DFT results

| Compound | Symmetry | Theory | Result |
|---|---|---|---|
| ZrTaV2Ge2 | P4mm | DFT-r2SCAN | density 9.016 g/cm³; mean distance to the nearest neighbour 2.612 Å; lattice constant a 3.643 Å; lattice constant c 7.208 Å; mean distance from the Zr site to its 5 nearest neighbours 2.714 Å |
| MgCd$_{4}$Se$_{3}$S$_{2}$ | C2, monoclinic | DFT-HSE06 | density 4.777 g/cm³; mean distance to the nearest neighbour 2.542 Å; lattice constant a 13.38 Å; lattice constant b 5.999 Å; lattice constant c 9.472 Å; β of the conventional cell 134.9 ° |